{"compound": "trigonal hafnium zirconium oxide (HfZrO)", "space_group": "P3m1, No. 156", "system": "(11-20) facet, 6.5 Å thick", "method": "DFT (r2SCAN)", "avg. NN distance r_NN [Å]": 2.148, "distance between the top and bottom atomic planes of the slab [Å]": 4.773, "shortest interatomic contact [Å]": 2.086}
{"compound": "orthorhombic Ga(010) surface", "space_group": "Cmcm, No. 63", "system": "8.0 Å thick", "experiment": "Ga (Cmce): mean surface energy = 0.77 J/m² (293 K)", "method": "DFT-PBEsol", "γ_surf [J/m^2]": 0.76}
{"compound": "Zr3Ir2RhAl3", "space_group": "P-62m", "system": "(10-10) surface, 18.3 Å film", "method": "DFT (LDA)", "work function [eV]": 4.19}
{"compound": "tetragonal Cr2Pd9Zn intermetallic", "space_group": "P4/mmm, No. 123", "system": "Ti_Cr, substitution level 1/8", "method": "DFT-PBEsol", "remark": "not the ground state", "substitution energy E_sub [eV]": -2.63}
{"compound": "orthorhombic ordered Na0.5Li0.5O", "space_group": "Cmcm, No. 63", "method": "SevenNet-l3i5 (machine-learned potential)", "remark": "doubtful: the cell and its end members may not have kept one structure", "mixing enthalpy with respect to P63/mmc LiO and P63/mmc NaO [meV atom⁻¹]": 79.59}
{"compound": "monoclinic Cu3Ga3Se2Te4", "space_group": "C2, No. 5", "system": "Ni_Cu (site 1 of 3), substitution level 1/6", "method": "DFT-PBEsol", "remark": "doubtful: the moment doesn't fit the electron count, so bands are partly filled on this k-mesh", "cell spin magnetic moment [μ_B]": 0.727, "largest on-site spin moment [μ_B]": 0.443}
{"compound": "monoclinic ordered In0.5Ga0.25Al0.25P", "space_group": "Pm, No. 6", "experiment": "In0.5Ga0.25Al0.25P (alloy, F-43m): band gap = 2.25 eV (disordered alloy, at direct-indirect crossover composition)", "method": "hybrid DFT (HSE06)", "calculated maximum gap around the Fermi energy [eV]": 2.072, "calculated E_LUMO − E_HOMO [eV]": 2.072}
{"compound": "rhombohedral Zr3Ru4Ga intermetallic", "space_group": "R-3m, No. 166", "system": "Sn_Ga, substitution level 1/4", "method": "rev-vdW-DF2", "remark": "doubtful: it includes the strain energy of another functional's geometry", "substitution energy E_sub [eV]": 0.49}
{"compound": "orthorhombic ScAsO4", "space_group": "Cmcm, No. 63", "method": "DFT-PBEsol", "reciprocal of the direction-averaged inverse hole effective mass [mₑ]": 2.531, "Hill shear modulus [GPa]": 47.45, "E_Hill [GPa]": 119.2, "highest zone-center phonon frequency of the computed cell [cm⁻¹]": 898.0, "Hill-averaged Poisson ratio": 0.256, "polycrystalline longitudinal sound velocity [km s⁻¹]": 6.030}
{"compound": "antiperovskite Sc3InN", "space_group": "Pm-3m, No. 221", "method": "hybrid DFT (HSE06)", "DOS within ~0.4 eV of E_F [states/eV per atom]": 0.388}
{"compound": "tetragonal RhPt2 intermetallic", "space_group": "I4_1/amd, No. 141", "system": "(001) facet, 17.4 Å thick", "method": "PET-MAD-S 1.6 (machine-learned potential)", "γ_surf [J/m^2]": 2.38}
{"compound": "trigonal Hf6BGe2", "space_group": "P31m, No. 157", "system": "v_Hf× (14-fold site), 27 atoms per supercell", "method": "r2SCAN+SOC", "DOS within ~0.4 eV of E_F [states/eV per atom]": 0.663}